DFT results

r2SCAN+rVV10 run on CuCd2InSe4 [Cm] finished: elastic tensor component C46 = -0.8 GPa